Calculated properties

compound, space group, system, theory, remark, result
a-InGaZnO (In:Ga:Zn = 1:4:1), -, "Ga atom (bonded to 4 O; 3.45 Å from the defect) at interstitial H (charge +1; as a hydroxyl; nearest metals Ga at 2.4 Å, Ga at 2.4 Å, Ga at 2.8 Å, Zn at 3.0 Å and Ga at 3.1 Å)", r²SCAN, "not checked against measurements; a learned potential made the glass; without the cell's charged background, about 0.2 eV higher per unit of positive charge; with the core hole its sign may differ", "Ga 1s binding energy shift in the initial-state approximation, relative to the Ga mean in the pristine film -0.10 eV; initial-state chemical shift of the Ga 1s XPS binding energy from the same atom's defect-free value 0.15 eV"
Ir_i in a-Si:H ([H] = 10 at.%), -, "charge 0 e, most stable site in each amorphous cell, cell-averaged", r2SCAN+rVV10 on r2SCAN geometries, not checked against measurements; a learned potential made the glass; an electronic state is unsure; the glass settled further in some cells, heat of solution relative to bulk Ir -1.12 eV; formation energy with μ_Ir set to the energy of an isolated Ir atom -8.70 eV
Ag(111) (clean surface), -, "ordered monolayer of the phosphonic acid C6H7O3P (R-PO(OH)2 → RPO3* + H2, R = phenyl), surface density 3.47 molecules per nm², 1 in each cell", optB88-vdW on rev-vdW-DF2 geometries, not checked against measurements, energy change per molecule on reaction of the gas with the uncoated surface (negative if energy is released) -0.54 eV
a-GaZnO (Ga:Zn = 2:1), -, "O atom (bonded to 3 Ga; 2.64 Å from the defect) (the higher in coupling of 2 such) at an O vacancy holding one H (charge +1; as H on metal; the missing O was bonded to 2 Ga and 1 Zn; nearest metals Zn at 1.7 Å, Ga at 1.8 Å, Ga at 3.1 Å, Ga at 3.3 Å and Ga at 3.3 Å)", r²SCAN, such values missed their lab check; a learned potential made the glass, ¹⁷O QCC (C_Q) 5.36 MHz; electric-field-gradient (EFG) asymmetry η 0.35
2H-AlN, -, "aluminum-site mercury (Hg_Al), charge +1, spin 1, about Cs symmetry, nucleus: N with 3 Al at 1.85 to 1.90 Å and 1 Hg at 2.11 Å, 3.52 Å from the atom with the most spin, mean of 2 alike", r2SCAN on HSE06 geometries, -, ¹⁴N nuclear quadrupole coupling constant 2.90 MHz; Voronoi spin population of the atom 0.171 electrons
a-InGaZnO4, -, hydroxyl's O at interstitial H (charge +1), LAK ΔSCF on r2SCAN geometries, "a learned potential made the glass; without the cell's charged background, about 0.2 eV higher per unit of positive charge; some sites aren't minima in HSE06; some sites include a lasting rearrangement of the glass", "O 1s XPS binding energy shift from the oxygen average of the defect-free film, mean of the 12 sites coordinated to 1 In and 2 Zn 1.53 eV"
"vacancy-compensated Lu-doped Pca2₁ HfO2, Lu on 6.25% of cation sites and vacancies on 1.56% of O sites", -, "in-plane lattice fixed to the polar phase's (111) plane at -2% biaxial strain, most stable orientation of this phase, one Hf30Lu2O63 special quasirandom structure", r2SCAN+rVV10, -, CN_eff(Lu) 6.3; mean Lu bond length 2.198 Å; CN_eff(Hf) 6.7; mean Hf bond length 2.115 Å; CN_eff(O) 3.4; mean O bond length 2.118 Å
clean InP(110), -, "Si atom (bonded to 2 N and 2 C) of intact adsorbed SiMe2(NMe2)2, areal coverage of 0.68 per square nanometer", r2SCAN ΔSCF on r2SCAN+rVV10 geometries, not checked against measurements, ΔE_b(Si 2p3/2) vs. gas-phase (CH3)2Si[N(CH3)2]2 (Si bonded to 2 N and 2 C) 0.32 eV; initial-state part of the Si 2p3/2 shift (relative to Si bonded to 2 N and 2 C in gaseous SiMe2(NMe2)2) 1.53 eV; final-state (screening) part of the Si 2p3/2 shift (relative to Si bonded to 2 N and 2 C in gaseous SiMe2(NMe2)2) -1.21 eV
single Mo adatom on Al(111) with Ga in a quarter of its top layer, -, -, r2SCAN+rVV10, "the adatom is metastable, as it's lower once it enters or rearranges the surface; functionals disagree on its spin; the added element's arrangement is assumed", energy change when the adatom swaps with a surface atom -2.632 eV
rutile GeO2, #136, "germanium monovacancy (V_Ge), q = -4", HSE06 (partly with r2SCAN force constants) + T-matrix, not checked against measurements; the defect's scattering is probably a little low; a charged defect's resonance can depend on the cell's size; the change in the bonds probably reaches beyond the atoms calculated; a lower structure may have been missed; this charge state may not be the stable one, "lowest resonance frequency in phonon scattering from the phase shifts, including broad resonances 4.6 THz"
crystalline GaAlAs2 (P-4m2) with 3.4×10²⁰ cm⁻³ of Mg impurities at 3.12% Ga-site occupancy, -, "long-range-ordered alloy, regularly spaced neutral dopants, constrained to the pristine r2SCAN cell, no SO coupling", LAK on r2SCAN geometries, the same calculation in HSE06 missed its lab check, band-filling shift of the absorption edge for as many holes in the rigid bands of the dopant-free host 0.153 eV; hole optical mass from rigid-band filling of the pure host to the same carrier concentration 0.483 m_0; unscreened intraband plasma energy ħω_p of the dopant-free host with the Fermi level rigidly shifted to the same hole density 0.988 eV
interfacial Mg at coincident Ru(0001)/w-AlN(000-1) (N-terminated), -, "one solute per 0.76 nm² of interface, lattice-matched at 4:3 surface cells with a 30° twist, mismatch strain of 0.5% and 0.5% taken up by AlN", r²SCAN, "this method missed its lab check; an idealized interface, with no sites tried inside the AlN; includes a transfer of charge that parted faces wouldn't have", "Rice-Wang strengthening energy per solute atom (positive = strengthening, negative = embrittling), solute remaining on the AlN surface -2.60 eV; solute effect on work of separation, ΔW_sep per unit area, solute on the AlN cleavage surface -0.55 J m⁻²"
clean InAs(110), -, "Si atom (in SiH3; bonded to 3 H, and to As of the surface) of the adsorbed product of the step SiH3(NiPr2) → SiH3* + NiPr2*, areal coverage of 0.64 per square nanometer", PBEsol ΔSCF on r2SCAN+rVV10 geometries, not checked against measurements; the product may have lower forms, Si 2p3/2 BE shift from the gas-phase SiH3(NiPr2) value for Si with bonds to 3 H and N -1.23 eV
amorphous In-Zn oxide (In:Zn = 1:3), -, "O atom (bonded to 4 In; 3.05 Å from the defect) at an O vacancy (charge 0; the missing O was bonded to 2 In and 2 Zn; nearest metals Zn at 1.8 Å, In at 2.2 Å, In at 2.2 Å, Zn at 2.4 Å and Zn at 3.1 Å)", r²SCAN, not checked against measurements; a learned potential made the glass; it may ionize in a larger cell; with the core hole its sign may differ, "O 1s binding energy shift in the initial-state approximation, relative to the O mean in the pristine film 0.40 eV; initial-state chemical shift of the O 1s XPS binding energy from the same atom's defect-free value 0.04 eV"
a-InGaO (In:Ga = 1:2), -, metal with a share of the trapped electrons at an O vacancy holding one H (charge -1; with two electrons trapped on metals), LAK ΔSCF on r2SCAN geometries, not checked against measurements; a learned potential made the glass; some sites aren't minima in HSE06; some sites include a lasting rearrangement of the glass; most sites are probably less stable than at charge +1, site-to-site variation (1σ) in the Ga 2p core-level shift across the 17 sites where the atom in question is Ga 0.26 eV
reaction CoCl2* + Al* → AlCl* + CoCl* on Al/Co-terminated CoAl(110) precovered with 14.3 Al per nm², -, supercell area of 0.91 nm², optB88-vdW//rev-vdW-DF2, "the same calculation in rev-vdW-DF2 missed its lab check on clean surfaces' barriers; an adsorbed state may be short-lived; it may split as it lands; the barrier may be too low, as DFT didn't follow the whole path; DFT didn't follow the whole path; the top lies below the separated reactants or products", activation barrier from reactants adsorbed at infinite separation -0.02 eV
reaction Al(N(CH3)2)3* → Al(N(CH3)2)2* + N(CH3)2* on Al/Ni-terminated NiAl(110) precovered with 2.4 Me-amd per nm², -, "1.64 nm² cell, Me-amd: N,N'-dimethylacetamidinate", optB88-vdW//rev-vdW-DF2, the same calculation in rev-vdW-DF2 missed its lab check on clean surfaces' barriers; the saddle has no imaginary mode on a rigid slab; any barrier to entering the layer is left out, E_TS relative to the gas-phase reactant -0.52 eV
Au on Nb's site in amorphous Ni60Nb40, -, mean over sites, PBEsol on r2SCAN geometries, the same calculation in r2SCAN missed its lab check; a learned potential made the glass; only 2 sites gave a value; sites were chosen for an easy hop of the host's atom, excess activation energy of vacancy-mediated hopping over Nb's own (hop barrier difference less vacancy binding) 0.19 eV
wurtzite GaN with Zn on 8.33% of the cation sites and Si on 8.33% of the cation sites, -, "(0001) film at 0% biaxial strain, one quasi-random Ga40Zn4Si4N48 cell, uniform polarization reversal through the layered hexagonal structure", HSE06 on r2SCAN+rVV10 geometries, -, calculated energy band gap (at the transition state) 2.97 eV
mercury-doped GaAs (F-43m) with a dopant concentration of 6.9×10²⁰ atoms/cm³ (3.12% of the gallium replaced), -, "neutral dopants in a periodic supercell, undoped r2SCAN lattice parameters, without SOC", HSE06 on r2SCAN geometries, not checked against measurements, depth of the Fermi level below the VBM 0.211 eV; energy difference between the conduction band edge and the Fermi level (E_c − E_F) 1.390 eV
α-quartz SiO2, -, "potassium–boron complex (K_i–B_Si), most favourable atomic arrangement for each defect charge", HSE06, depends on the cell's size; not checked against measurements, "defect relaxation volume for q = 0 24.1 Å³; rate of change of formation energy with (001) in-plane biaxial tensile strain at charge 0 -114 meV/%; lowest slope of formation energy vs. tensile strain among defect orientations, uniaxial stress along [100], charge 0 -86 meV/%; dE_f/dε for uniaxial stress ∥ [100] (ε > 0 in tension, q = 0, max. over orientations) -5 meV/%"
gas-phase dissociative ionization e⁻ + Si(OMe)3(acac) → Si(OMe)2(acac)⁺ + OCH3 + 2 e⁻, -, acac: acetylacetonato, r2SCAN-D4//ωB97X-D3(BJ), not checked against measurements, thermochemical threshold E_th(0 K) 8.36 eV
the reaction MoO2Br2* → MoO2Br* + Br* on Mo(321) precovered with 10.8 H per nm², -, 1.11 nm² cell, harmonic transition-state theory on r2SCAN+rVV10//rev-vdW-DF2, "the same calculation in rev-vdW-DF2 missed its lab check on clean surfaces' barriers; the layer rearranges into a higher form than its reference, and a lower one may exist; may be too fast, as any rise to the separated fragments isn't counted", "log10 of the reactive sticking probability at 300 °C, assuming no blocking by the layer 0.0"
O_i near the a-ZrO2/a-Al2O3 interface, -, "a-ZrO2, 4.3 Å from interface 1, bonding 1 O + 2 Zr (charge +2) / 3 Zr (charge -2)", HSE06, one site in one model; includes a wider rearrangement of the stack; the defect moves or rebonds away from this site; its depth differs with its charge; this method missed its lab check, "ε(+2/0) − E_VBM, a-ZrO2 1.05 eV; (+2/0) charge transition level below the CBM of amorphous ZrO2 4.02 eV; ε(+2/0) − E_VBM, a-Al2O3 1.07 eV; (+2/0) charge transition level below the CBM of amorphous Al2O3 4.36 eV"
"hydroxylated m-HfO2(-111) with 2.3 terminal OH, 2.3 bridging OH and 2.3 H2O per nm²", -, "Cl atom (no bond to the surface; accepting 3 H bonds from O) of reacted SiCl4 (split into Cl3Si (on Hf and O) and Cl (with no bond to the surface)), areal coverage of 0.76 per square nanometer", r2SCAN on r2SCAN+rVV10 geometries, other products may be lower, "Q_Bader of Cl (ground state) -0.71 e; q_Bader(Cl) with the core hole (hole charge included) 0.07 e; screening electrons gained by the adsorbate with the core hole (Bader count, which overstates charge transfer) 0.22"
amorphous In-Ga oxide (In:Ga = 2:1), -, "O atom (bonded to 3 In and 1 Ga; 3.67 Å from the defect) at two interstitial H from a split H2 (charge 0; as one H on metal and a hydroxyl; the metals nearest to either H are In at 1.7 Å, Ga at 2.5 Å, In at 2.7 Å, In at 2.8 Å and In at 3.0 Å)", r²SCAN, not checked against measurements; a learned potential made the glass; with the core hole its sign may differ, "O 1s binding energy shift in the initial-state approximation, relative to the O mean in the pristine film 0.65 eV; initial-state chemical shift of the O 1s XPS binding energy from the same atom's defect-free value 0.14 eV"
"Ge:Be (Fd-3m, [Be] = 6.8×10²⁰ cm⁻³, 1.56% of Ge sites)", -, "non-SOC calculation, ordered array of neutral impurities, host at its undoped r2SCAN lattice constants, conduction band edge defined at L", HSE06 on r2SCAN geometries, not checked against measurements; the band edge that is followed isn't the host's outermost in this method, calculated undoped band-gap energy E_g0 0.734 eV
three-step thermal Ru ALD (Ru(TMM)(CO)3 → O3 → H2) on Ru(10-15), -, "doses: 10 Pa for 2 s then 100 Pa for 10 s then 100 Pa for 10 s, with 5 s purges, tmm: trimethylenemethane", a mean-field microkinetic model on RPBE//rev-vdW-DF2 (worse than guessing on published processes), "this model missed its lab check; every site acts as a step edge in the model; the precursor already loosens a ligand as it lands; the model has no sink for the precursor's carbon, so any that stays limits growth; no growth of Ru; that may be false, as this functional puts deposition too far uphill; not yet steady", net Ru growth per cycle at 100 °C 0.026 atoms/nm²
Nb substituted at the Ta position in non-crystalline Cu50Ta50, -, avg. over sites, RPBE on r2SCAN geometries, the same calculation in r2SCAN missed its lab check; a learned potential made the glass; only 2 sites gave a value; sites were chosen for an easy hop of the host's atom, excess activation energy of vacancy-mediated hopping over Ta's own (hop barrier difference less vacancy binding) -0.07 eV
ordered InAs0.25P0.75, #215, "phosphorus-site iodine (I_P), ordered phase of the alloy", DD-RSH-CAM + a hydrogenic model with r2SCAN's band mass, -, E(2+/+) - E_VBM 1.15 eV; E_CBM - E(2+/+) 0.03 eV; E(+/0) - E_VBM 1.18 eV; E_CBM - E(+/0) 0.00 eV
cubic Sc2O3, #206, "scandium-site niobium (Nb_Sc), 8a site, CN = 6 (O), d_avg = 2.12 Å", r2SCAN with HSE06 band edges, such peaks were too low in GaN, peak photon energy emitted if hole capture by the +1 charge state is radiative 2.67 eV
adsorbate-free Rh (111) facet, -, "Cl atom (in Cl3MoO; bonded to Mo, and to 2 Rh of the surface) of the adsorbed product of the step MoOCl4 → MoOCl3* + Cl*, areal coverage of 1.01 per square nanometer", r2SCAN ΔSCF on r2SCAN+rVV10 geometries, "its lab check passed, but had no case like this; the product may have lower forms", "Cl 2p3/2 binding energy (referenced to the Fermi level, calibrated to one measured line) 198.56 eV"